{"formula": "WTa12O33", "sg": "C2, #5", "xc": "r2SCAN meta-GGA", "electron mass (along b) [m_e]": 0.43, "electron mass (at 9° from the normal to the ab plane) [m_e]": 1.1, "electron mass (at 9° from a) [m_e]": 1.9}
{"formula": "Y3O4Br", "sg": "Cmcm, #63", "xc": "r2SCAN meta-GGA", "electron mass (along a) [m_e]": 0.36, "electron mass (along c) [m_e]": 0.54, "electron mass (along b) [m_e]": 0.70}
{"formula": "Pb2Mn2O5", "sg": "Pnma", "xc": "r2SCAN+U", "electron mass (along b) [m_e]": 0.28, "electron mass (along a) [m_e]": 3.2}
{"formula": "BaEu2P2O8", "sg": "R-3m, #166", "xc": "r2SCAN meta-GGA", "electron mass (in the ab plane) [m_e]": 1.9, "electron mass (along c) [m_e]": 1.1}
{"formula": "Th2H2SeS2", "sg": "R-3m", "xc": "r2SCAN+rVV10", "electron mass (in the ab plane) [m_e]": 0.73, "electron mass (along c) [m_e]": 1.8}
{"formula": "Ni3Rb2S4", "sg": "P6_3/mmc, #194", "xc": "r2SCAN meta-GGA", "electron mass (in the ab plane) [m_e]": 1.3, "electron mass (along c) [m_e]": 1.5}
{"formula": "Ga2Ba3Se6", "sg": "C2/c, #15", "xc": "r2SCAN+rVV10", "electron mass (along b) [m_e]": 0.54, "electron mass (at 13° from [101]) [m_e]": 0.64, "electron mass (at 13° from [10−1]) [m_e]": 2.2}
{"formula": "YPbTlBr6", "sg": "P-31c, #163", "xc": "r2SCAN+rVV10", "electron mass (in the ab plane) [m_e]": 2.4, "electron mass (along c) [m_e]": 1.6}
{"formula": "cesium monoantimonide", "sg": "P2_12_12_1, #19", "xc": "r2SCAN+rVV10", "electron mass (along a) [m_e]": 0.27, "electron mass (along c) [m_e]": 0.65, "electron mass (along b) [m_e]": 1.1}
{"formula": "Mn5OF11", "sg": "P1, #1", "xc": "r2SCAN+U", "electron mass (at 9° from a) [m_e]": 1.7, "electron mass (at 20° from c) [m_e]": 6.7, "electron mass (at 22° from the normal to the ac plane) [m_e]": 8.6}
{"formula": "RbK5O3", "sg": "C2/m", "xc": "r2SCAN+rVV10", "electron mass (along b) [m_e]": 0.39, "electron mass (at 11° from [10−1]) [m_e]": 0.40, "electron mass (at 2° from [101]) [m_e]": 0.50}
{"formula": "CrCaLiF6", "sg": "P312, #149", "xc": "r2SCAN+U", "electron mass (in the ab plane) [m_e]": 14, "electron mass (along c) [m_e]": 8.7}
{"formula": "Ca6P2NBr3", "sg": "C2/m, #12", "xc": "r2SCAN+rVV10", "electron mass (at 13° from [10−1]) [m_e]": 0.50, "electron mass (at 10° from [101]) [m_e]": 0.61, "electron mass (along b) [m_e]": 0.65}
{"formula": "Tc2HgPbO8", "sg": "R-3m, #166", "xc": "r2SCAN meta-GGA", "electron mass (in the ab plane) [m_e]": 0.87}
{"formula": "VCrI4", "sg": "P-1, #2", "xc": "r2SCAN+U+rVV10", "electron mass (along a) [m_e]": 3.9, "electron mass (at 22° from [01−1]) [m_e]": 40}
{"formula": "Ca2I3Cl", "sg": "C2/m, #12", "xc": "r2SCAN+rVV10", "electron mass (along b) [m_e]": 0.49, "electron mass (at 6° from the normal to the ab plane) [m_e]": 0.87, "electron mass (at 6° from a) [m_e]": 2.0}
{"formula": "C13H14MnNO3", "sg": "C2", "xc": "r2SCAN+rVV10", "electron mass (along b) [m_e]": 4.5, "electron mass (at 4° from the normal to the ab plane) [m_e]": 5.2}
{"formula": "C10H18CaCl2F2N2O4", "sg": "P2_1, #4", "xc": "r2SCAN+rVV10", "electron mass (along a) [m_e]": 4.2, "electron mass (along b) [m_e]": 27}
{"formula": "GaBaPO", "sg": "P3m1, #156", "xc": "r2SCAN meta-GGA", "electron mass (in the ab plane) [m_e]": 0.23, "electron mass (along c) [m_e]": 0.83}
{"formula": "RbCsSeF6", "sg": "P3m1, #156", "xc": "r2SCAN meta-GGA", "electron mass (in the ab plane) [m_e]": 1.4, "electron mass (along c) [m_e]": 8.9}
{"formula": "RbIn(PO4)(OH)", "sg": "P43212", "xc": "r2SCAN meta-GGA", "electron mass (in the ab plane) [m_e]": 0.47, "electron mass (along c) [m_e]": 0.44}
{"formula": "Hf2CrLi2S6", "sg": "C2/m, #12", "xc": "r2SCAN meta-GGA", "electron mass (along b) [m_e]": 0.54, "electron mass (at 9° from [101]) [m_e]": 0.96, "electron mass (at 7° from [10−1]) [m_e]": 2.8}
{"formula": "V6Fe4Cu3O24", "sg": "P1, #1", "xc": "r2SCAN+U", "electron mass (at 16° from b) [m_e]": 28}
{"formula": "Pu2ScK3O9", "sg": "P-3m1, #164", "xc": "r2SCAN meta-GGA", "electron mass (in the ab plane) [m_e]": 7.6, "electron mass (along c) [m_e]": 22}
{"formula": "Ga3LiFr2F12", "sg": "R-3m, #166", "xc": "r2SCAN meta-GGA", "electron mass (in the ab plane) [m_e]": 0.50, "electron mass (along c) [m_e]": 0.53}
{"formula": "CrPSe2S2", "sg": "C2/m, #12", "xc": "r2SCAN+rVV10", "electron mass (along b) [m_e]": 0.55, "electron mass (along a) [m_e]": 0.66, "electron mass (along c) [m_e]": 20}
{"formula": "Ba2(C2O4)2·7H2O", "sg": "C2/c, #15", "xc": "r2SCAN+rVV10", "electron mass (at 3° from a) [m_e]": 14, "electron mass (along b) [m_e]": 42}
{"formula": "C20H22N2O10S2Zn", "sg": "C2/m, #12", "xc": "r2SCAN+rVV10", "electron mass (along b) [m_e]": 7.6, "electron mass (at 5° from c) [m_e]": 12}
{"formula": "InCuF6", "sg": "C2/m, #12", "xc": "r2SCAN+rVV10", "electron mass (along a) [m_e]": 6.0}
{"formula": "Ag10Ge4O13", "sg": "P-1, #2", "xc": "r2SCAN meta-GGA", "electron mass (at 7° from [011]) [m_e]": 0.38, "electron mass (at 22° from [101]) [m_e]": 0.41, "electron mass (at 4° from [110]) [m_e]": 0.48}
{"formula": "Al2Si2O5(OH)4", "sg": "Cc", "xc": "r2SCAN+rVV10", "electron mass (at 23° from a) [m_e]": 0.50, "electron mass (across that direction) [m_e]": 0.48}
{"formula": "Hf2Gd2O5S2", "sg": "I4/mmm, #139", "xc": "r2SCAN meta-GGA", "electron mass (in the ab plane) [m_e]": 0.76}